Computed values

DFT-r2SCAN predicts that Cu3Zn2Al in Cmmm has a formation enthalpy of -0.16 eV per atom.